First-principles data

We ran PBEsol+SOC + Landauer transport on S at the Σ9 (221)[1-10] symmetric tilt grain boundary in fcc Ir (substituting for Ir, 1.13 solute atoms per nm²) (remark: the same calculation in r2SCAN missed its lab check on pure metals' clean boundaries; may not be converged) and found that its excess specific resistance relative to the clean boundary is 0.036 fΩ m², its resistance-area product is 0.708 fΩ m², its mean electron reflectivity is 57.0 % and its area-normalised Landauer conductance, G/A is 0.8053 ×10¹⁵ S/m².

When interstitial F at the Σ11 (113)[1-10] symmetric tilt grain boundary in L12 Al3Sc (0.9 solute atoms/nm²) is calculated with LAK + Landauer transport (remark: the same calculation in r2SCAN missed its lab check on pure metals' clean boundaries; may not be converged), the excess specific resistance relative to the clean boundary is -0.18 fΩ m², the resistance-area product is 1.60 fΩ m², the mean electron reflectivity is 47.7 % and the area-normalised Landauer conductance, G/A is 0.2984 ×10¹⁵ S/m².

When Al substituting for Ni at the (110) twin boundary in MnP-type NiSi (2.94 solute atoms per nm²) is calculated with r2SCAN + Landauer transport (remark: this method missed its lab check on pure metals' clean boundaries; the solute changed the boundary's structure; may not be converged), the excess specific resistance relative to the clean boundary is 0.11 fΩ m², the resistance-area product is 1.28 fΩ m², the mean electron reflectivity is 43.7 % and the area-normalised Landauer conductance, G/A is 0.3405 ×10¹⁵ S/m².

We ran LAK + Landauer transport on the Ti-decorated Σ13(431)/[-111] STGB in bcc-Mo (substitutional at Mo site, 3.95 solute atoms/nm²) (remark: the same calculation in r2SCAN missed its lab check on pure metals' clean boundaries; the solute hardly binds there; the solute's site lies off the boundary plane; may not be converged) and found that its excess specific resistance relative to the clean boundary is 0.044 fΩ m², its resistance-area product is 0.907 fΩ m², its mean electron reflectivity is 50.8 % and its area-normalised Landauer conductance, G/A is 0.5598 ×10¹⁵ S/m².

When interstitial F at the Σ9 (221)[1-10] symmetric tilt grain boundary in fluorite CoSi2 (2.36 solute atoms/nm²) is calculated with PBEsol + Landauer transport (remark: the same calculation in r2SCAN missed its lab check on pure metals' clean boundaries; the solute changed the boundary's structure; may not be converged), the excess specific resistance relative to the clean boundary is 0.070 fΩ m², the resistance-area product is 1.97 fΩ m², the mean electron reflectivity is 61.7 % and the area-normalised Landauer conductance, G/A is 0.3137 ×10¹⁵ S/m².

When Ni at the (11-22)[1-100] symmetric tilt grain boundary in hcp Ru (substituting for Ru, 1.06 solute atoms per nm²) is calculated with LAK + Landauer transport (remark: the same calculation in r2SCAN missed its lab check on pure metals' clean boundaries; may not be converged), the excess specific resistance relative to the clean boundary is 0.034 fΩ m², the resistance-area product is 0.427 fΩ m², the mean electron reflectivity is 41.9 % and the area-normalised Landauer conductance, G/A is 0.9799 ×10¹⁵ S/m².

When zinc at a Σ5 (001) twist grain boundary in face-centered cubic copper (substitutional at Cu site, 3.13 solute atoms/nm²) is calculated with PBEsol + Landauer transport (remark: the same calculation in r2SCAN missed its lab check on pure metals' clean boundaries; may not be converged), the excess specific resistance relative to the clean boundary is 0.007 fΩ m², the resistance-area product is 0.167 fΩ m², the mean electron reflectivity is 15.7 % and the area-normalised Landauer conductance, G/A is 0.9367 ×10¹⁵ S/m².

When P substituting for Si at the (131) twin boundary in C54 TiSi2 (2.74 solute atoms per nm², with a the shortest axis and c the longest) is calculated with r2SCAN + Landauer transport (remark: this method missed its lab check on pure metals' clean boundaries; may not be converged), the excess specific resistance relative to the clean boundary is -0.050 fΩ m², the resistance-area product is 1.89 fΩ m², the mean electron reflectivity is 54.1 % and the area-normalised Landauer conductance, G/A is 0.2864 ×10¹⁵ S/m².

We ran LAK + Landauer transport on the Σ5 (310)[001] symmetrical tilt grain boundary of CsCl-type NiAl with interstitial nitrogen (3.86 solute atoms/nm²) (remark: the same calculation in r2SCAN missed its lab check on pure metals' clean boundaries; the solute changed the boundary's structure) and found that its excess specific resistance relative to the clean boundary is 0.399 fΩ m², its resistance-area product is 0.993 fΩ m², its mean electron reflectivity is 49.8 % and its area-normalised Landauer conductance, G/A is 0.5009 ×10¹⁵ S/m².

We ran r2SCAN + Landauer transport on interstitial O at the (112)[1-10] symmetric tilt grain boundary in C11b MoSi2 (2.44 solute atoms/nm²) (remark: this method missed its lab check on pure metals' clean boundaries; may not be converged; sensitive to the cell, as the crystal has few channels) and found that its excess specific resistance relative to the clean boundary is 3.1 fΩ m², its resistance-area product is 17.9 fΩ m², its mean electron reflectivity is 70.0 % and its area-normalised Landauer conductance, G/A is 0.03903 ×10¹⁵ S/m².

We ran PBEsol + Landauer transport on Ta_Al substitution at the Σ3 (112)[1-10] STGB in CsCl-type RuAl (4.59 solute atoms/nm²) (remark: the same calculation in r2SCAN missed its lab check on pure metals' clean boundaries; may not be converged) and found that its excess specific resistance relative to the clean boundary is 0.253 fΩ m², its resistance-area product is 0.876 fΩ m², its mean electron reflectivity is 54.5 % and its area-normalised Landauer conductance, G/A is 0.6221 ×10¹⁵ S/m².

When Ni at the Σ5 [001] symmetric tilt grain boundary with (310) boundary plane in fcc Rh (substitutional at Rh site, 1.09 solute atoms/nm²) is calculated with r2SCAN + Landauer transport (remark: this method missed its lab check on pure metals' clean boundaries; what a magnetic solute adds depends strongly on the functional; the functionals differ on the solute's moment; may not be converged), the excess specific resistance relative to the clean boundary is -0.001 fΩ m², the resistance-area product is 0.524 fΩ m², the mean electron reflectivity is 55.3 % and the area-normalised Landauer conductance, G/A is 1.056 ×10¹⁵ S/m².

When θ-CuAl2 symmetric tilt grain boundary (101)[010] with substitutional Ta on Cu sites (1.08 solute atoms/nm²) is calculated with LAK + Landauer transport (remark: the same calculation in r2SCAN missed its lab check on pure metals' clean boundaries; a lower structure of the clean boundary exists; may not be converged), the excess specific resistance relative to the clean boundary is 0.249 fΩ m², the resistance-area product is 0.926 fΩ m², the mean electron reflectivity is 47.0 % and the area-normalised Landauer conductance, G/A is 0.5077 ×10¹⁵ S/m².

When Al substituting for Ir at the asymmetric 52.2° grain boundary (3 -4 0)/(2 -11 10) (Σ75) in CsCl-type IrAl (lowest arrangement found, 1.49 antisite atoms per nm²) is calculated with PBEsol + Landauer transport (remark: the same calculation in r2SCAN missed its lab check on pure metals' clean boundaries; includes any change in the boundary's own structure; may not be converged), the excess specific resistance relative to the clean boundary is -1.12 fΩ m².

We ran PBEsol + Landauer transport on Cu at the Σ9 (221)[1-10] symmetric tilt grain boundary in fcc Al (interstitial, 4.18 solute atoms per nm²) (remark: the same calculation in r2SCAN missed its lab check on pure metals' clean boundaries; the solute changed the boundary's structure; may not be converged) and found that its excess specific resistance relative to the clean boundary is 0.029 fΩ m², its resistance-area product is 0.375 fΩ m², its mean electron reflectivity is 35.4 % and its area-normalised Landauer conductance, G/A is 0.9437 ×10¹⁵ S/m².